| Crystal | System | Theory | Remark | Thermodynamic charge-state transition energy (0/-1) from the valence band top of Al0.25Ga0.75N [eV] |
|---|---|---|---|---|
| H interstitial near SiO2 on both polar faces of Al0.25Ga0.75N | 0.0 Å into the amorphous SiO2 from interface 2, the N face, (000-1), of Al0.25Ga0.75N against SiO2, bonded to 1 O at charge +1, bonded to 1 N at charge -1 | DFT-r2SCAN | one site in one model; a metastable level in HSE06; the H stays a proton, with its electrons on the stack's own atoms; the same calculation in HSE06 missed its lab check | 2.48 |